Simulation summary

Sm3Si2O8Cl (Pnma)
functional: DFT-r2SCAN
electric field gradient V_zz at Si: 2.50 ×10²¹ V/m²
quadrupole asymmetry parameter for silicon: 0.87
electric field gradient V_zz at Cl: -5.45 ×10²¹ V/m²
quadrupole asymmetry parameter for chlorine: 0.77
absolute value of eQV_zz/h at the chlorine nucleus: 10.8 MHz
highest Cl NQR frequency: 5.89 MHz

TaW3Mo8 (Immm)
functional: DFT-r2SCAN
Fermi-level density of states: 0.47 per eV per atom